Computed values

- ordered Hf<sub>0.5</sub>Zr<sub>0.5</sub>O<sub>2</sub> in No. 7, tungsten-for-hafnium substitution, polar orthorhombic phase, Hf and Zr in alternate (001) planes, charge -1, spin 3/2, about C1 symmetry, nucleus: W with 6 O at 2.06 to 2.21 Å, part of the defect and with the most spin: PBEsol on HSE06 geometries (remark: transition-metal guests' couplings missed their lab check; the orbital term is left out, and may be large; the isotropic part lacks core polarization) axial ¹⁸³W hyperfine coupling b (A∥ = a + 2b) -2.89 MHz
- monoclinic hafnia in No. 14, aluminum-for-hafnium substitution adjacent to a tungsten-for-hafnium substitution, charge 0, spin 1/2, about C1 symmetry, nucleus: W with 7 O at 1.93 to 2.20 Å, part of the defect and with the most spin: PBEsol on HSE06 geometries (remark: transition-metal guests' couplings missed their lab check; the orbital term is left out, and may be large; the isotropic part lacks core polarization) axial ¹⁸³W hyperfine coupling b (A∥ = a + 2b) 34.7 MHz